Simulation summary

r²SCAN predicts that Sb migration by the interstitial mechanism in TaN in P-6m2 (remark: not checked against measurements) has a migration barrier (within the (001) plane) of 5.08 eV, a upper bound on the migration barrier (in all three dimensions) of 6.12 eV, a solution energy at the highest saddle (against bulk Sb) of 19.88 eV, an energy of the true interstitial above the lowest form, where it takes a host atom's site of 3.16 eV and a migration barrier as a true interstitial, never resting on a host atom's site of 2.35 eV.

RPBE predicts that diffusion of the pair of substitutional W and a vacancy on Al sites in bulk CsCl-type RhAl (remark: not checked against measurements; not relaxed in its magnetic state) has a migration barrier of 3.37 eV.

PBEsol on r2SCAN geometries gives vacancy-assisted Os migration in TiRu in Pm3̄m (replacing ruthenium, with a ruthenium-site vacancy as its partner) (remark: not checked against measurements; activation energies built on it missed their lab check) a migration barrier (in all three dimensions) of 5.05 eV and a top of the highest hop in which the guest moves (above the lowest guest-vacancy pair) of 5.05 eV.

GGA-PBEsol gives diffusion of the pair of substitutional B and a vacancy on Si sites along the (112)[1-10] symmetric tilt grain boundary in C11b WSi2 (remark: not checked against measurements; a lower path may exist) a migration barrier (along [11-1]) of 3.02 eV, a migration barrier in the easiest direction minus the bulk's of 2.34 eV and a migration barrier in the easiest direction minus the bulk's, plus the segregation energy of -0.91 eV.

r²SCAN predicts that Zr interstitial migration in ZB InP (path: the lowest for long-range travel, charge +4) has a migration barrier of 2.39 eV.

r²SCAN gives vacancy-assisted Ga migration in TaB₂ in P6/mmm (replacing tantalum, with a tantalum-site vacancy as its partner) (remark: not checked against measurements; the ideal crystal is unstable in this method; activation energies built on it missed their lab check) a migration barrier (within the (001) plane) of 4.64 eV, a upper bound on the migration barrier (in all three dimensions) of 7.28 eV and a top of the highest hop in which the guest moves (above the lowest guest-vacancy pair) of 4.64 eV.

PBEsol on r2SCAN geometries gives vacancy-assisted Ni migration in AlSc in Pm3̄m (replacing aluminum, with an aluminum-site vacancy as its partner) (remark: not checked against measurements; the whole cell distorts, so it may depend on the cell's size; activation energies built on it missed their lab check) a migration barrier (in all three dimensions) of 2.36 eV and a top of the highest hop in which the guest moves (above the lowest guest-vacancy pair) of 2.36 eV.

r²SCAN predicts that vacancy-assisted Hf migration in Ta in Im3̄m (replacing tantalum, with a tantalum-site vacancy as its partner) (remark: not checked against measurements) has a migration barrier (in all three dimensions) of 0.79 eV, a top of the highest hop in which the guest moves (above the lowest guest-vacancy pair) of 0.56 eV and a solute-vacancy binding energy (positive if they attract) of 0.43 eV.